Calculated properties

[BEEF-vdW] Ni4Zn, (110) film, about 12 Å thick ({210} on the underlying cubic axes): E_vac − EF = 4.70 eV